Calculated properties

At the r2SCAN level, vacancy-mediated osmium diffusion in molybdenum mononitride in Pnma (on the Mo site, paired with a V_Mo, axes b < c < a) (remark: this method missed its lab check; the perfect host can distort, which makes this less sure) shows an activation energy for diffusion with a frozen-in vacancy concentration of 2.49 eV.
At the DD-r²SCAN level, scandium replacing aluminum paired with scandium replacing aluminum (Sc$_{\mathrm{Al}}$–Sc$_{\mathrm{Al}}$) in wurtzite aluminum nitride (ground-state configuration in each charge state) (remark: its two charges lie on unlike sites or axes; not checked against measurements) shows a (0/-1) level relative to the valence band maximum of 5.75 eV, a pressure coefficient of the (0/-1) transition level relative to the valence band maximum of 17 meV/GPa and a pressure derivative of the (0/-1) level depth below the conduction-band minimum of 27 meV/GPa.
At the DD-PBE0 on HSE06 geometries level, tin replacing hafnium paired with titanium replacing hafnium (Sn$_{\mathrm{Hf}}$–Ti$_{\mathrm{Hf}}$) in baddeleyite-type hafnium oxide (charge -1, spin 1/2, about C1 symmetry, nucleus: Sn with 6 O at 2.02 to 2.20 Å, part of the defect, 3.18 Å from the atom with the most spin) (remark: the isotropic part lacks core polarization) shows an a$_{iso}$(¹¹⁹Sn) of -289 MHz and an anisotropic ¹¹⁹Sn hyperfine coupling constant b (A∥ = a + 2b) of -1.69 MHz.
At the r2SCAN level, an O atom (bonded to 1 W at 1.96 Å and 2 Hf at 2.04 to 2.36 Å; 2.4 Å from the defect's centre; 2.2 Å into the monoclinic HfO2(010) from the electrode's outer plane) at interstitial O (1.3 Å outside the electrode's outer plane) in a stack of monoclinic HfO2(010) between W(110) electrodes with 5.6 more O per nm² (remark: one small model of the interface) shows an oxygen net charge from Bader partitioning of the ground-state density of -1.24 e and a number of electrons gained by the core-ionized atom in bands within ~1 eV of E$_{F}$ of 0.00.
At the r²SCAN+rVV10 level, the reaction Ge-Ge + H2 → Ge-H + H-Ge of one molecule with one Ge-Ge bond in a-GeSe (at one 2.65 Å bond picked for a low transition state, with the attacked Ge bonded to 2 Se and 2 Ge, and the leaving Ge to 2 Se and 2 Ge at angles of 92°, 114° and 116° to the bond, with the molecule beside it, before it reacts) (remark: a learned potential made the glass) shows a partial charge of the attacked germanium from Bader analysis of 0.49 e, a q$_{Bader}$(leaving Ge) of 0.49 e, a net atomic charge of the molecule's attacking H from Bader analysis of -0.05 e and a partial charge (Bader) on the transferred H of 0.01 e.
At the r²SCAN on r²SCAN+rVV10 geometries level, a Cl atom (bonded to 3 Ag of the surface) of the adsorbed product of the step TiCl4 → TiCl3* + Cl* on bare (111)-oriented silver surface (surface coverage 0.87 nm⁻²) (remark: the product may have lower forms) shows an atoms-in-molecules (AIM) charge on Cl in the ground state of -0.56 e, a Cl Bader charge (core-hole state, incl. hole charge) of -0.01 e and an increase in the adsorbate's Bader electron population with the core hole (an overestimate of the charge transfer) of 0.54.
At the r2SCAN level, a gold substitutional paired with a germanium substitutional (Au$_{\mathrm{Si}}$–Ge$_{\mathrm{Si}}$) in silicon-I (total magnetization (μB): 2 for q = +1, 3 for q = 0) (remark: the spin is unsure; such values missed their lab check) shows an emission FWHM at 0 K for electron capture in charge state +1 of 0.09 eV and a free-to-bound emission linewidth at 0 K (hole capture in charge state 0) of 0.04 eV.
According to harmonic transition-state theory on r²SCAN+rVV10//rev-vdW-DF2, the reaction CH3CH2OH* → CH3CH2O* + H* on Ir(111) precovered with 2.9 CH2CHCH2 per nm² (1.03 nm² cell) (remark: the same calculation in rev-vdW-DF2 missed its lab check on clean surfaces' barriers; the layer rearranges into a higher form than its reference, and a lower one may exist) has a log10 of the reverse rate constant in s⁻¹ at 300 °C, per site at unit coverages of 6.8.
According to a mean-field microkinetic model on optB88-vdW//rev-vdW-DF2 (worse than guessing on published processes), thermal ALD of tungsten on W(110) with WOCl$_{4}$ as the precursor, followed by O$_{2}$ and then NH$_{3}$ (doses: 10 Pa for 2 s then 100 Pa for 10 s then 100 Pa for 10 s, with 5 s purges) (remark: this model missed its lab check; saturation is unsure, as dense layers rebuild the surface; no growth of W, with solid W17O47 favoured; that may be false, as this functional puts deposition too far uphill) has a net W GPC at 100 °C of 0.00 atoms/nm², a net W GPC at 200 °C of 0.00 atoms/nm², a net W GPC at 300 °C of 0.00 atoms/nm² and a net W GPC at 400 °C of 0.00 atoms/nm².
At the HSE06-D3(BJ)//r²SCAN+rVV10 level, a neutral S atom on Si's site in clean Si(001) 2×1 surface, four-dimer cell (slab model with a 1.18 nm² lateral cell) (remark: r2SCAN+rVV10 missed its lab check; its electronic state is in doubt) shows a segregation energy from the ninth to the top atomic layer, negative if favourable of -3.33 eV, a ΔE(9→2), negative when favorable of -1.43 eV, a ΔE(9→3) between dimer rows, negative when favorable of -0.22 eV and a segregation energy from layer 9 to layer 3 (beneath a dimer row), negative if favorable of -1.34 eV.
At the TASK level, In_As near the HfO$_{2}$/In-terminated InAs(001) interface (8.2 Å into the InAs from interface 1, the upper cation-terminated (001) face of InAs against HfO$_{2}$, site bonded to 4 In) (remark: one site in one model; the same calculation in HSE06 missed its lab check) shows an ε(+1/0) − E$_{VBM}$, InAs of 0.17 eV and an ε(0/-1) − E$_{VBM}$, InAs of 0.54 eV.
At the r²SCAN+rVV10 level, polar orthorhombic (Pca21) ZrO2 with La on 6.25% of the cation sites, Sc on 6.25% of the cation sites and compensating vacancies on 3.12% of the O sites (stress-free, one quasi-random Zr28La2Sc2O62 cell) (remark: not checked against measurements; a more distorted form of the stress-free polar phase is lower) shows an arithmetic mean of the Voigt and Reuss bulk moduli of 197 GPa and a shear modulus G (VRH) of 89 GPa.
At the ωB97X-V level, an intermediate in the gas-phase exchange of ligands between MoHCl$_{4}$ and BH$_{3}$ to give MoH$_{2}$Cl$_{3}$ and BH$_{2}$Cl (doublet, with both the old and the new bonds, off the path) shows a r_B–Cl (bond formed during the reaction) of 1.92 angstrom and a B-Cl Mayer bond order (bond formed by the reaction) of 0.72.
At the HSE06 level, an unbroken Zn-O bond near the interface between amorphous Al$_{2}$O$_{3}$ and ZnO(11$\bar{2}$0) (0.1 Å into the ZnO from interface 1, total charge 0, reaction: Zn-O + H2 → Zn-H + H-O) (remark: one path at one site in one model; not checked against measurements) shows a ΔE$_{TS}$ vs. neutral site + H$_{2}$(g) of 2.52 eV and a final-state energy relative to the isolated neutral site and gas-phase H$_{2}$ of 2.10 eV.
At the ωB97M-V/SMD//B3LYP-D4 level, the cleavage of the Si–N bond of the silicon nitride cluster model SiF3-NHSi(OH)3 by H3PO4 in aqueous solution (3 additional explicit water molecules, 1 M etchant, associative mechanism) (remark: this method missed its lab check) shows a ΔG(TS4) vs. separated reactants (H transfer, 25 °C) of -19.8 kJ mol⁻¹, a ΔG for forming the fourth intermediate, an adduct, from the isolated reactants at 25 °C of -20.3 kJ mol⁻¹, a ΔG of TS5 (Si–N cleavage) vs. separated reactants at 25 °C of 4.5 kJ mol⁻¹ and a ΔG$_{PC}$ relative to isolated reactants (T = 25 °C) of -40.8 kJ mol⁻¹.
According to r²SCAN with half a core hole, a hydroxyl's O at interstitial H (charge +1) in amorphous In-Ga oxide (In:Ga = 3:1) (remark: such values missed their lab check; a learned potential made the glass; some sites aren't minima in HSE06; some sites include a lasting rearrangement of the glass) has a chemical shift of the O K-edge NEXAFS onset from the same atom's defect-free value, mean across the 9 sites with 2 In and 1 Ga in the first coordination shell of 2.06 eV, a shift of the O K-edge absorption onset relative to the same atom without the defect, mean over the 17 sites bonded to 3 In of 2.01 eV, a chemical shift of the O K-edge NEXAFS onset from the same atom's defect-free value, mean across the 3 sites with 1 In and 1 Ga in the first coordination shell of 2.07 eV, a mean O K-edge XAS centroid shift over 33 sites, relative to the same atom in the defect-free structure of 1.44 eV, a ΔE$_{centroid}$ (O K-edge XAS, same atom with defect minus without, min over 33 sites) of 1.02 eV and a shift in the centre of gravity of the O K-edge absorption with respect to the same atom in the absence of the defect, maximum across 33 sites of 2.02 eV.